isolated W adatom on W(110) biaxially stretched by 1.5% / r²SCAN+rVV10 / nearest-neighbour distance to W at the saddle point for the most facile hop 2.39 Å / elevation above the unadsorbed surface's outermost atom at the activated state of the easiest hop 1.86 Å / Bader charge at the saddle point for the most favorable hop -0.17 e / unsigned Hirshfeld spin moment of the adatom in the transition state for the easiest hop 0.00 μ_B